Computed values

Calculations on Rh1 Si1 in P21/c with r²SCAN yield an adhesion energy per unit area on MgO(001) from r2SCAN DFT of 0.47 J/m2.